Simulation summary

* C1 Sn1 [R3m, #160]: r2SCAN volume 16.1 Å³ per atom
* cubic perovskite CaHfO3 [Pm-3m]: PBE volume 14.0 Å³ per atom